Computed values

Formula  Theory  Re-O distance (new bond in the first product) [Å]  Re-O Mayer bond order (new bond in the first product)  Hirshfeld charge on the Re in the first product [e]  H-F distance (new bond in the second product) [Å]  H-F Mayer bond order (new bond in the second product)
protolytic elimination of HF from ReF₆ + CH₃OH to form Re(CH₃O)F₅ in the gas phase  ωB97X-D3(BJ)  1.78  1.37  0.86  0.93  0.97